Simulation summary

[r2SCAN+rVV10] clean Si(001)-(2×1), reaction GeH4(g) → GeH3* + H* (dissociative adsorption) at facing atoms of two dimer rows (bare Si and bare Si), A = 2.36 nm² per surface cell (remark: not checked against measurements): reactant adsorption energy (negative if bound) = -0.48 eV
[rev-vdW-DF2//r2SCAN+rVV10] m-HfO2(-111) surface with mixed hydroxylation, 2.3 bridging and 2.3 terminal OH per nm², reaction O-H* + HfCp(NMe2)3 → O-Hf(NMe2)3* + CpH (first ligand exchange), A = 1.31 nm² per surface cell (remark: not checked against measurements): reactant adsorption energy (negative if bound) = -0.81 eV, reaction energy after desorption of the gaseous product, relative to the separated reactants = -2.21 eV, E(adsorbed products) − E(separated reactants), before desorption = -2.63 eV, energy cost of desorbing the gaseous product from the surface = 0.42 eV
[HSE06-D3(BJ)//r2SCAN+rVV10] bare amorphous Al2O3, etch step HBr(g) → Br (on 1 Al) + H (on 1 O) (HBr splitting its H-Br bond, starting over Al and O), 1.11 nm² cell (remark: not checked against measurements; one patch of a glass that a learned potential made): E_ads of the reactant (negative if bound) = -0.63 eV, reaction energy ΔE_r (product relative to isolated reactants) = -2.44 eV
[r2SCAN+rVV10] clean GaN(0001)-(2×2) with Ga adatoms, reaction N2H4(g) → NH2* + NH2* (dissociative adsorption; NH2 goes to the Ga rest atom and NH2 to the Ga adatom) at an adatom and the nearest rest atom (bare Ga and bare Ga), A = 1.05 nm² per surface cell (remark: not checked against measurements): reactant adsorption energy (negative if bound) = -1.91 eV, ΔE_rxn from the separated reactants to the product = -3.93 eV
[ωB97M-V//r2SCAN+rVV10 with a CCSD(T) cluster correction] amorphous SiO2 surface bearing 4.1 OH per square nanometre, etch step (*O)2SiF2 + HF(g) → (*O)SiF3 + *OH (HF breaking the Si-O back bond, with a neighbouring group of the surface as the proton's relay; once the site has reacted with 1 HF), four-coordinate silicon site, initial bond distances 1.57 and 1.57 Å to fluorine, 1.61 and 1.61 Å to oxygen, 1.45 nm² cell (remark: not checked against measurements; one patch of a glass that a learned potential made; one site of one small amorphous model; the surface is metastable, as it has a lower form): reactant adsorption energy before reaction (negative means binding) = -0.71 eV, ΔE from the separated reactants to the product = -0.54 eV
[HSE06-D3(BJ)//r2SCAN+rVV10] H-saturated 4H-SiC(000-1), reaction SiCl2(g) + H* → SiHCl2* (insertion in a surface bond) at a surface C atom, A = 0.98 nm² per surface cell (remark: not checked against measurements): reactant adsorption energy (negative if bound) = -0.53 eV, ΔE_rxn from the separated reactants to the product = -2.25 eV
[RPBE//r2SCAN+rVV10] (111)A-oriented GaAs with a clean 2×2 surface, reaction SiH4(g) → SiH3* + H* (dissociative adsorption; SiH3 goes to the As atom and H to the Ga atom) at two bonded surface atoms (bare Ga and bare As), A = 1.66 nm² per surface cell (remark: not checked against measurements): reactant adsorption energy (negative if bound) = 0.13 eV, ΔE_rxn from the separated reactants to the product = 0.73 eV
[rev-vdW-DF2//r2SCAN+rVV10] Si0.5Ge0.5(100)-(2×1), with one H on each dimer atom, etch step (*Ge)Si(OH)3 + H2O(g) → *GeH + Si(OH)4(g) (H2O breaking the last Si-Ge back bond; once the site has reacted with 2 H2O), at the Si that starts bonded to O at 1.63, O at 1.64, O at 1.64 and Ge at 2.39 Å, whose 2.39 Å bond breaks, 1.22 nm² cell (remark: not checked against measurements; one random arrangement of the alloy): E_ads of the reactant (negative if bound) = -0.42 eV
[HSE06-D3(BJ)//r2SCAN+rVV10] Ge(111), with one H on each top Ge atom, etch step (*Ge)2GeF2 + HF(g) → (*Ge)GeF3 + *GeH (HF breaking the Ge-Ge back bond; once the site has reacted with 1 HF), 1.25 nm² cell (remark: not checked against measurements): E_ads of the reactant (negative if bound) = -0.38 eV, reaction energy ΔE_r (product relative to isolated reactants) = 0.05 eV
[ωB97M-V//r2SCAN+rVV10] bare rutile TiO2(110), etch step SF4(g) → F (on 1 Ti) + SF3 (on 1 O) (SF4 breaking its S-F bond), 1.15 nm² cell (remark: not checked against measurements; sensitive to the slab's thickness): reactant adsorption energy before reaction (negative means binding) = -0.89 eV, ΔE from the separated reactants to the product = -1.59 eV
[r2SCAN+rVV10] β-Si3N4(0001) (NH2: 6.0 nm⁻², NH: 6.0 nm⁻²), etch step (*N)2(*NH)Si(OH) + HF(g) → (*N)2SiF(OH)···*NH2 (HF adding across the Si-N back bond (to *NH)), simulation cell of 1.50 nm² (remark: not checked against measurements): E_ads of the reactant (negative if bound) = -0.73 eV, reaction energy ΔE_r (product relative to isolated reactants) = 0.33 eV
[r2SCAN+rVV10] hydroxylated monoclinic ZrO2(001) surface with a bridging OH density of 7.5 nm⁻², reaction O-H* + MoO2Cl2 → O-MoO2Cl* + HCl (first ligand exchange), A = 1.07 nm² per surface cell (remark: not checked against measurements): reactant adsorption energy (negative if bound) = -2.07 eV, reaction energy after desorption of the gaseous product, relative to the separated reactants = -1.38 eV, E(adsorbed products) − E(separated reactants), before desorption = -1.63 eV, energy cost of desorbing the gaseous product from the surface = 0.25 eV
[ωB97M-V//r2SCAN+rVV10] (100) surface of β-ZrF4, ligand transfer F* + Al(CH3)3 → CH3* + AlF(CH3)2, which hands CH3 to a top Zr atom (originally bonded to 6 F), surface area of 1.54 nm² per cell (remark: not checked against measurements): reactant adsorption energy before reaction (negative means binding) = -1.33 eV, ΔE_r from isolated reactants to desorbed products = 0.24 eV, energy of the adsorbed products relative to the separated reactants, before desorption = -1.67 eV, desorption energy of the gaseous reaction product = 1.92 eV